- O(2×2)/Ru(0001) surface with hcp-site O at 1/4 ML coverage, surface Ru atom (bonded to O and 9 Ru, and to Br of the adsorbate; 1.1 Å below the adsorbate-free surface's top heavy atom; one of 3 alike) beside reacted TiBr4 (split into Br3Ti (on O and Ru) and Br (on Ru)), coverage = 0.99/nm2: PBEsol ΔSCF on r2SCAN+rVV10 geometries (remark: its lab check passed, but had no case like this; other products may be lower) Ru 3d5/2 binding energy (referenced to the Fermi level, calibrated to one measured line) 280.18 eV, binding energy offset of the ruthenium 3d5/2 photoemission peak from the substrate's own peak 0.19 eV